Computed values

| Compound | Space group | Theory | Remark | Result |
|---|---|---|---|---|
| Ag2SiS3 | P21/c | r²SCAN+SOC | - | intrinsic Seebeck coefficient at 900 K with DOS scattering -998 uV/K |
| hexagonal Na₃Bi | P6₃/mmc, No. 194 | HSE06+SOC | - | intrinsic Seebeck coefficient at room temperature with DOS scattering -105 uV/K |
| monoclinic Na₅NpO₆ | C2/m, No. 12 | r²SCAN+SOC | The undoped crystal's own electrons and holes change the coefficient by 10 μV/K or more up to 10¹⁹ per cm³ at 600 K and up to 10²⁰ at 900 K, and the second set's often at heavier doping and lower temperature too. Those values, of which some even have their sign reversed, hang on the gap, and on giving electrons and holes the same relaxation time. r2SCAN usually makes a gap too narrow. HSE06 gives these bands a gap of 2.94 eV; The electrons are so heavy that they may hop rather than move in bands, which the calculation assumes | intrinsic Seebeck coefficient at 600 K with DOS scattering 1110 uV/K; intrinsic Seebeck coefficient at 900 K with DOS scattering 773 uV/K |
| trigonal AlSiTe₃ | P3̄1m, No. 162 | r²SCAN+SOC | The undoped crystal's own electrons and holes change the coefficient by 10 μV/K or more up to 10¹⁸ per cm³ at 900 K, and the second set's often at heavier doping and lower temperature too. Those values hang on the gap, and on giving electrons and holes the same relaxation time. r2SCAN usually makes a gap too narrow. HSE06 gives these bands a gap of 1.47 eV | intrinsic Seebeck coefficient at 600 K with DOS scattering -5 uV/K |
| trigonal W₂MoSe₄S₂ | P3m1, No. 156 | r²SCAN+SOC | The undoped crystal's own electrons and holes change the coefficient by 10 μV/K or more up to 10¹⁸ per cm³ at 600 K and up to 10¹⁹ at 900 K, and the second set's often at heavier doping and lower temperature too. Those values, of which some even have their sign reversed, hang on the gap, and on giving electrons and holes the same relaxation time. r2SCAN usually makes a gap too narrow. HSE06 gives these bands a gap of 0.84 eV | intrinsic Seebeck coefficient at room temperature with DOS scattering -124 uV/K |
| orthorhombic LiB₆C | Amm2, No. 38 | HSE06+SOC | - | intrinsic Seebeck coefficient at 900 K with DOS scattering -775 uV/K |
| alpha-V₂O₅ | - | r²SCAN+SOC | - | intrinsic Seebeck coefficient at 900 K with DOS scattering -180 uV/K |
| tetragonal ZrGeTe | P4/nmm, No. 129 | HSE06+SOC | - | intrinsic Seebeck coefficient at room temperature with DOS scattering 9 uV/K; intrinsic Seebeck coefficient at 600 K with DOS scattering 14 uV/K |
| 4H-Ge | P63/mmc | HSE06+SOC | - | intrinsic Seebeck coefficient at room temperature with DOS scattering -588 uV/K; intrinsic Seebeck coefficient at 600 K with DOS scattering -366 uV/K; intrinsic Seebeck coefficient at 900 K with DOS scattering -217 uV/K |
| monoclinic BiSb₃Te₃S₃ | Cm, No. 8 | HSE06+SOC | - | intrinsic Seebeck coefficient at room temperature with DOS scattering -45 uV/K |
| monoclinic ScSb₃S₆ | P2₁/m, No. 11 | HSE06+SOC | - | intrinsic Seebeck coefficient at 600 K with DOS scattering -534 uV/K |
| orthorhombic YCuS₂ | P2₁2₁2₁, No. 19 | r²SCAN+SOC | The undoped crystal's own electrons and holes change the coefficient by 10 μV/K or more up to 10¹⁸ per cm³ at 900 K, and the second set's often at heavier doping and lower temperature too. Those values hang on the gap, and on giving electrons and holes the same relaxation time. r2SCAN usually makes a gap too narrow. HSE06 gives these bands a gap of 2.10 eV | intrinsic Seebeck coefficient at 600 K with DOS scattering -1053 uV/K |
| rhombohedral Ga₇Se₁₀ | R32, No. 155 | r²SCAN+SOC | The holes are so heavy that they may hop rather than move in bands, which the calculation assumes | intrinsic Seebeck coefficient at 900 K with DOS scattering -1027 uV/K |
| PtAu2F6 | P21/c | r²SCAN+SOC | The undoped crystal's own electrons and holes change the coefficient by 10 μV/K or more up to 10¹⁹ per cm³ at 600 K and up to 10²⁰ at 900 K, and the second set's often at heavier doping and lower temperature too. Those values hang on the gap, and on giving electrons and holes the same relaxation time. r2SCAN usually makes a gap too narrow. HSE06 gives these bands a gap of 1.52 eV | intrinsic Seebeck coefficient at room temperature with DOS scattering -27 uV/K |
| SrCuScS3 | Cmcm | HSE06+SOC | - | intrinsic Seebeck coefficient at 900 K with DOS scattering -614 uV/K |
| monoclinic AgPSe₃ | C2/m, No. 12 | HSE06+SOC | - | intrinsic Seebeck coefficient at 900 K with DOS scattering -356 uV/K |